Calculated properties

According to r2SCAN, C at the Σ9 (221)[1-10] symmetric tilt grain boundary in bcc Mo (one solute atom per 0.89 nm²) (remark: not checked against measurements) has an interstitial free-surface segregation energy relative to bulk Mo, solute left where the cleavage places it (negative when bound) of -1.62 eV.
At the r2SCAN level, N at the coincidence interface of Mo(110) with N-terminated TiN(111) (solute coverage 1 atom per 0.98 nm², 14:13 coincidence cell, 0.8° rotation, TiN strained 0.2% and -2.7%) (remark: not checked against measurements; an idealized interface, with no sites tried inside the TiN; the fracture surfaces are metastable) shows an E$_{seg}$,FS (interstitial site in bulk Mo, solute on the TiN fracture surface, negative if favourable) of -0.14 eV.
According to r2SCAN, interfacial O in the Mo(110)/Ta-TaN(0001) coincidence interface (Ta-terminated TaN, WC structure type) (solute coverage 1 atom per 1.05 nm², 15:14 coincidence cell, 0.4° rotation, TaN strained 1.4% and -0.7%) (remark: not checked against measurements; an idealized interface, with no sites tried inside the TaN; the host has moments that may be an artifact) has a free-surface segregation energy (interstitial, bulk Mo reference, solute on the Mo fracture face, negative = binding) of -4.17 eV.